At the PBE+D3(BJ) level, Ga3PAs2 (space group Cm) (+2.4% uniaxial strain along [001]) shows an effective mass of electrons of 0.05 m_0.
According to vdW-DF, monoclinic TaTi2Ni2Si3 (space group No. 6) has a density of electronic states g(E) within roughly 0.2 eV on either side of the Fermi level of 0.879 states/eV per atom.
At the DFT (PBE) level, a sheet of NbWTe4 (remark: doubtful: the average over energy may be far from the value at the Fermi level itself, and can even change the other way) shows a density of electronic states g(E) within roughly 0.2 eV on either side of the Fermi level of 0.668 states/eV per atom.
According to DFT-LDA, rhombohedral ordered BiTe0.25Se0.75 (space group No. 166) (+2% biaxial strain in the (0001) plane, other dimensions held) has a density of electronic states g(E) within roughly 0.2 eV on either side of the Fermi level of 0.559 states/eV per atom, a ΔE vs. the undeformed cell of 11.22 meV atom⁻¹ and an average of the two in-plane principal stresses (tension taken as positive) of 3.035 GPa.
At the DFT (PBEsol) level, corundum-type gallium oxide shows a computed lowest direct band-gap energy E_dir of 2.966 eV. Experimentally, it has a smallest direct gap of 5.3 eV (α (corundum)).
According to PBE+D3(BJ), Al2SeS (space group P3m1) (+1.6% biaxial strain in the (0001) plane, other dimensions held) has an average nearest-neighbor distance ⟨d_NN⟩ of 2.399 Å, a d_min(Se–first shell) of 2.443 Å and a longest Se bond length in the first coordination shell of 2.444 Å.
At the SevenNet-0 (machine-learned potential) level, hexagonal ZrNiCu (space group No. 189) (remark: doubtful: it relaxed to a cell whose proportions differ from the given one's by over 8%) shows a bulk modulus K of 146 GPa.
According to r2SCAN meta-GGA, ZnPbSi (space group P63/mmc) has a crystal density of 7.733 g/cc, an average nearest-neighbor distance ⟨d_NN⟩ of 2.918 Å, a lattice parameter a of 5.015 Å, a lattice constant c of 5.928 Å and an average nearest-neighbor distance at the 14-coordinate Zn site of 3.212 Å.
According to DFT (PBE), rhombohedral YInN2 (space group No. 166) has a volume of 13.8 Å³ per atom.
At the SevenNet-l3i5+D3(BJ) (machine-learned potential) level, low quartz (silica) (-3.6% uniaxial strain along [0001], other dimensions held) shows a ΔE vs. the undeformed cell of 5.763 meV atom⁻¹ and an applied uniaxial stress (σ > 0 for tension) of -4.231 GPa.
According to MACE-MPA-0 (machine-learned potential), rhombohedral ScZnAlO4 (space group No. 160) (-3% biaxial strain in the (0001) plane) has a ΔE vs. the undeformed cell of 19.97 meV atom⁻¹ and an average of the two in-plane principal stresses (tension taken as positive) of -10.01 GPa.
According to PET-OMat-S (machine-learned potential), 51R-SiC (space group R3m) (+1.6% biaxial strain in the (0001) plane, other dimensions held) has a ΔE vs. the undeformed cell of 9.288 meV atom⁻¹ and an average of the two in-plane principal stresses (tension taken as positive) of 8.550 GPa.
At the MACE-MPA-0 (machine-learned potential) level, antiperovskite Ca3PbO (space group No. 221) shows a bulk modulus K of 53 GPa.
According to SCAN, cubic Au4InSb (space group No. 216) has a volume of 20.1 Å³ per atom.
According to PET-OMAD-S (machine-learned potential), double perovskite Ba2YBiO6 (space group Fm-3m) has a lowest zone-center optical phonon frequency (negative if imaginary) of -114.3 cm-1.
At the GW (G0W0@PBE) level, Ga2AlP3 (space group I-4m2) (at 4 GPa) shows a computed bandgap energy of 2.19 eV.